Calculated properties

compound & symmetry & case & method & remark & result \\
\hline
AgYTe$_2$ & R3m, rhombohedral & - & HSE03 & - & minimum optical phonon frequency ω$_{min}$ at the Γ point (imaginary modes negative) 19.03 cm^-1 \\
ordered In$_{2.5}$Ga$_{0.5}$S$_4$ & I$\bar{4}$, tetragonal & +1% uniaxial strain parallel to [110] & r²SCAN+D3(BJ)-ATM & - & mean density of states in a window of roughly ±0.4 eV centred on E$_F$ 0.244 states/eV per atom; E$_{strain}$ 0.510 meV atom⁻¹; uniaxial tensile stress (negative in compression) 0.690 GPa \\
ε-InSe & - & +1.6% uniaxial strain parallel to [0001] & LDA & - & minimum optical phonon frequency ω$_{min}$ at the Γ point (imaginary modes negative) 15.05 cm^-1 \\
ordered Ga$_{0.375}$Al$_{0.625}$Sb & R3m, rhombohedral & - & HLE16 & - & CBM effective mass 0.05 m_e \\
ordered In$_{0.5}$Ga$_{0.5}$Se & P3m1, trigonal & at a pressure of 0.5 GPa & r²SCAN+D3(BJ) & - & volume per atom 26 Å^3/atom \\
AlW2C2 & Immm & - & PBEsol & - & bulk elastic modulus 259 GPa \\
BaAgBiSe$_3$ & P2$_1$/m, monoclinic & - & HISS & doubtful & direction-averaged hole mass m$_h$ (harmonic mean) 0.913 m_e \\
cubic NbC & - & under uniaxial strain of +2.25% in the [111] direction, other dimensions fixed & HSE06 & - & mean density of states in a window of roughly ±0.2 eV centred on E$_F$ 0.293 states/eV per atom; average Fermi velocity 10.06 10⁵ m/s; E$_{strain}$ 10.53 meV atom⁻¹; uniaxial tensile stress (negative in compression) 12.96 GPa \\
SrCaPtCu & F$\bar{4}$3m, cubic & - & HSE06 & - & formation enthalpy -0.4 eV/atom \\
CdMoN$_2$ & P6$_3$mc, hexagonal & - & HSE06 & - & mean density of states in a window of roughly ±0.2 eV centred on E$_F$ 0.091 states/eV per atom \\
Au$_2$GeSb & R$\bar{3}$m, rhombohedral & - & PET-OMAD-S (machine-learned potential) & doubtful: it relaxed to a cell whose proportions differ from the given one's by over 8% & volume per atom 21 Å^3/atom \\
As$_3$PS$_6$ & P2$_1$, monoclinic & - & r²SCAN+D3(BJ)-ATM & - & energy relative to the composition-weighted average of As$_2$S$_3$ and P$_2$S$_3$ in their P21/c forms -1.132 meV atom⁻¹ \\